[transition-state theory on HSE06-D3(BJ)//r2SCAN+rVV10] a-SiO2 with an OH site density of 4.1 sites/nm², reaction MoF6 → MoF5* + F* at a full inhibitor layer of (dimethylamino)trimethylsilane (bound by SiMe3(NMe2) + H* → SiC3H9* + C2H7N; 2.8 per nm²), less one molecule per cell,, 1.45 nm² cell, gas at 10 Pa (remark: not checked against measurements; an unconfirmed saddle; one patch of a glass that a learned potential made; the product can fall back, so it assumes a further step that takes 1 s; the slab has a lower form; with estimated vibrations): log10(r_net / s⁻¹) per site at 250 °C, competing reactions neglected = -7.1, log10(r_net / s⁻¹) per site at 400 °C, competing reactions neglected = -8.5, log10(r_net / s⁻¹) per site at 550 °C, competing reactions neglected = -9.4